Simulation summary

Calculations on a neutral vacant Ga site (Va_Ga) in tetragonal AlGa2As3 in I-4m2, tetragonal (54-atom supercell, elemental reference states) with RPBE (remark: doubtful: it includes the strain energy of another functional's geometry) yield an energy of formation of 3.0 eV.
With rev-vdW-DF2, we obtain for a neutral Se interstitial in HfZrSe2Te2 in Pm (24-atom cell, from the pure elements) (remark: doubtful: it includes the strain energy of another functional's geometry) an energy of formation of 2.5 eV.